Formula, Symmetry, Method, Enthalpy of formation [eV/atom]
lithium vanadium iodide Li2VI4, Cmmm, r2SCAN+rVV10, -1.14
barium iron oxide Ba4Fe3O10, C2/m, r2SCAN+U, -2.29
barium tin nitride BaSnN2, R-3m, r2SCAN meta-GGA, -0.20
Nb3SeI7, P3m1, r2SCAN+rVV10, -0.74
Ce-Fe-Pd compound CeFe3Pd12, R-3m, r2SCAN meta-GGA, -0.30
Li2IBr, Pmc2_1, r2SCAN+rVV10, -1.54
potassium platinum iodide K2PtI5, P4/m, r2SCAN+rVV10, -0.90
manganese rhodium telluride Mn4Rh3Te4, P-43m, r2SCAN+rVV10, -0.43